{"compound": "formation of 2 H* from H2* on Ru(0001) carrying 1.3 EtCp groups/nm²", "system": "1.59 nm² cell", "method": "RPBE//rev-vdW-DF2", "transition-state energy relative to the separately adsorbed products [eV]": 0.41, "transition-state energy referenced to the vapour-phase reactant [eV]": -0.05}
{"compound": "dissociation of adsorbed BF2 into adsorbed BF and F on B-precovered Mo(321) (23.4 B atoms per nm²)", "system": "1.11 nm² cell", "method": "rev-vdW-DF2", "remark": "this method missed its lab check on clean surfaces' barriers; the surface itself rearranges; the layer rearranges into a lower form than its reference; the layer has a lower arrangement that the search missed; the barrier may be too high, as the path starts above the reactants' lowest state", "transition-state energy relative to the separately adsorbed products [eV]": 0.99}
{"compound": "surface reaction SiI4(ad) → SiI3(ad) + I(ad) on the Si termination of tetragonal MoSi2(112) in the presence of preadsorbed Si (7.3 atoms per nm²)", "system": "1.24 nm² cell", "method": "optB88-vdW//rev-vdW-DF2", "remark": "the same calculation in rev-vdW-DF2 missed its lab check on clean surfaces' barriers; the surface itself rearranges; the layer rearranges into a lower form than its reference; the search may have missed a lower arrangement of the layer", "transition-state energy relative to the separately adsorbed products [eV]": 1.59}
{"compound": "the reaction HCl* → Cl* + H* on Al/Ni-terminated NiAl(110) precovered with 8.5 O per nm²", "system": "0.94 nm² cell", "method": "rev-vdW-DF2", "remark": "this method missed its lab check on clean surfaces' barriers; the surface itself rearranges; the layer rearranges into a higher form than its reference, and a lower one may exist; the barrier may be too high, as the path starts above the reactants' lowest state", "transition-state energy relative to the separately adsorbed products [eV]": 1.19}